Computed values

[r2SCAN with semicore states] non-crystalline Ga2O3, O atom (bonded to 3 Ga at 1.86 to 1.95 Å) (the lower in coupling of 2 such), no defects, quench #6 (remark: such values missed their lab check; a learned potential made the glass): ¹⁷O quadrupole coupling C_Q (eQV_zz/h) = 6.08 MHz
[transition-state theory on HSE06//r2SCAN+rVV10 with r2SCAN+rVV10's prefactor] single Pb adatom on Si(100)-(2×1):Cl (1 Cl per Si dimer atom) (remark: the same calculation in r2SCAN+rVV10 missed its lab check on barriers; the adatom is metastable, as it's lower once it enters or rearranges the surface; may depend on the cell and k-mesh): rate constant k_hop(25 °C) per path, easiest direction = 1.3 s⁻¹, rate constant k_hop(100 °C) per path, easiest direction = 310 s⁻¹, rate constant k_hop(250 °C) per path, easiest direction = 170000 s⁻¹, rate constant k_hop(400 °C) per path, easiest direction = 5.4e+06 s⁻¹
[r2SCAN+rVV10//rev-vdW-DF2] reaction Me-amd* + HI* → HMe-amd* + I* on Cu(111), HMe-amd: N,N'-dimethylacetamidine, Me-amd: N,N'-dimethylacetamidinate (remark: the same calculation in rev-vdW-DF2 missed its lab check; no saddle, as the path falls straight to the products; the top lies below the separated reactants or products): barrier along the proposed path, relative to the separately adsorbed reactants = -0.01 eV
[harmonic transition-state theory on rev-vdW-DF2] the reaction HI* → H* + I* on Rh(111) precovered with 3.0 CH2CHCH2 per nm², 1.01 nm² cell (remark: this method missed its lab check on clean surfaces' barriers; the saddle is mainly another motion than the bond's breaking): log10 of the reverse reaction rate per site in s⁻¹ at unit coverages and 300 °C = -5.3